Crystal  Symmetry  System  Functional  Remark  Result
Ru2Si  Pnma  dilute Co solute  DFT-r2SCAN  it replaces Ru; with a chemical potential of 0.0 eV for the replaced atom  enthalpy of solution from the pure element 0.36 eV
hcp titanium  -  single indium impurity atom  DFT-r2SCAN  it replaces Ti  enthalpy of solution from the pure element -0.53 eV; dissolution enthalpy under solute-saturated conditions 0.25 eV; volume difference relative to the pure host 3.6 Å³ per solute atom; strongest solute–vacancy binding energy among neighboring sites 0.22 eV
cubic Al₃TiN₄  Pm3̄m, no. 221  dilute point defect O_N  DFT-r2SCAN  with a chemical potential of -2.84 eV for the replaced atom  enthalpy of solution from the pure element -3.84 eV
cubic FeIr₃  Pm3̄m, no. 221  single aluminum impurity atom  DFT-r2SCAN  it replaces Fe; with a chemical potential of -0.37 eV for the replaced atom  enthalpy of solution from the pure element -1.56 eV
cubic niobium(III) nitride  -  single tellurium impurity atom  DFT-r2SCAN  it replaces N; with a chemical potential of -1.78 eV for the replaced atom  enthalpy of solution from the pure element 6.01 eV
TiW  Fd-3m  dilute Mn solute  DFT-r2SCAN  it replaces Ti; with a chemical potential of 0.0 eV for the replaced atom  enthalpy of solution from the pure element -0.04 eV
hexagonal close-packed zirconium  -  single chromium impurity atom  DFT-r2SCAN  it replaces Zr  enthalpy of solution from the pure element 0.78 eV; dissolution enthalpy under solute-saturated conditions 0.78 eV; volume difference relative to the pure host -7.4 Å³ per solute atom; impurity moment μ_imp 3.8 Bohr magnetons
rhombohedral CaIr₃Si₇  R3̄c, no. 167  single gallium impurity atom  DFT-r2SCAN  it replaces Si; with a chemical potential of -0.13 eV for the replaced atom  enthalpy of solution from the pure element 0.33 eV
hexagonal tantalum diboride  -  single ruthenium impurity atom  DFT-r2SCAN  it replaces Ta; with a chemical potential of -1.32 eV for the replaced atom  enthalpy of solution from the pure element 0.89 eV
cubic NiCu₇  Fm3̄m, no. 225  single silicon impurity atom  DFT-r2SCAN  it replaces Cu; with a chemical potential of 0.0 eV for the replaced atom  enthalpy of solution from the pure element -0.76 eV
hexagonal Hf₅Ge₃  P6₃/mcm, no. 193  single lanthanum impurity atom  DFT-r2SCAN  it replaces Hf; with a chemical potential of -0.51 eV for the replaced atom  enthalpy of solution from the pure element 0.52 eV
Yb5Pb3  P63/mcm  dilute Hf solute  DFT-r2SCAN  it replaces Yb; with a chemical potential of -0.55 eV for the replaced atom  enthalpy of solution from the pure element 0.78 eV
YB4  P4/mbm  dilute Si solute  DFT-r2SCAN  it replaces B; with a chemical potential of -0.64 eV for the replaced atom  enthalpy of solution from the pure element 0.56 eV
HgTe  F-43m  dilute Pd solute  r2SCAN+rVV10  it replaces Hg; with a chemical potential of -0.32 eV for the replaced atom  enthalpy of solution from the pure element 0.34 eV
chalcopyrite cadmium tin diarsenide  -  single manganese impurity atom  r2SCAN+rVV10  it replaces Cd; with a chemical potential of -0.52 eV for the replaced atom  enthalpy of solution from the pure element -0.60 eV
hexagonal tungsten monocarbide  -  single ruthenium impurity atom  DFT-r2SCAN  it replaces W; with a chemical potential of -0.35 eV for the replaced atom  enthalpy of solution from the pure element 0.83 eV